We ran LDA on hexagonal SrPd3Au2 in P6/mmm and found that its density of electronic states g(E) within roughly 0.2 eV on either side of the Fermi level is 0.598 states/eV per atom.
When orthorhombic Ta12RhAuSb2 in Pmm2 (+0.8% biaxial strain in the (001) plane) is calculated with SevenNet-l3i5 (machine-learned potential), the E_strain is 2.295 meV atom⁻¹ and the average in-plane normal stress (+ tensile, − compressive) is 2.525 GPa.
We ran MACE-MPA-0 (machine-learned potential) on cubic MgCoAl4O8 in F-43m and found that its bulk modulus B is 187 GPa.
We ran r²SCAN on Pt2NiSn in P4/mmm and found that its θ_D from the mean sound velocity is 302.8 K.
When orthorhombic Mn2Pd5Si in Pbam is calculated with r²SCAN (remark: not the ground state), the cell volume per atom is 14.6 Å³ per atom.
We ran GGA-PBEsol on monoclinic ordered In0.5Ga0.5S0.75Te0.25 in Pm and found that its θ_D from the mean sound velocity is 244.8 K.
When 2H-NbS2 is calculated with rev-vdW-DF2, the cell volume per atom is 18.8 Å³ per atom.
When tetragonal Ti7Bi in I4/mmm is calculated with GGA-PBEsol, the density of electronic states g(E) within roughly 0.2 eV on either side of the Fermi level is 1.355 states/eV per atom.
When trigonal Y2Se3 in P-3m1 (+0.75% shear strain between [1-100] and [0001]) is calculated with HSE06, the calculated band gap is 1.82 eV.
We ran HSE06+D3(BJ) on C24H12B2N4S4 in P-1 (at 1 GPa) and found that its calculated minimum direct band gap is 1.250 eV.
We ran HSE06@PBE on a nanosheet of PbI2 (+0.5% biaxial strain in its plane) and found that its calculated minimum direct band gap is 3.550 eV.
When hexagonal Mg6MnAs2 in P-62m (+0.75% uniaxial strain along [0001]) is calculated with TPSS, the net magnetization is 0.42 μB per atom.
We ran GGA-PBEsol on tetragonal BaVNiP2 in I-4m2 and found that its net magnetization is 0.19 μB per atom.
We ran r2SCAN+D3(BJ) on tetragonal ordered Hf3Zr0.5Ti0.5P in P4/mmm and found that its enthalpy of formation is -0.24 eV/atom.
We ran HSE06 on tetragonal IrNi in I4_1/amd and found that its cell volume per atom is 12.2 Å³ per atom.
We ran GGA-PBEsol on trigonal ordered Mg0.375Hg0.125Zn0.5S in P3m1 and found that its directional harmonic mean hole mass ⟨1/m_h*⟩⁻¹ is 0.541 m_e.